| Formula | Symmetry | System | Theory | net magnetic moment of the vacancy supercell relative to the pristine supercell [μB] |
|---|---|---|---|---|
| triclinic CdSiO3 (cadmium metasilicate) | P-1, triclinic | neutral oxygen vacancy | r²SCAN | 0.00 |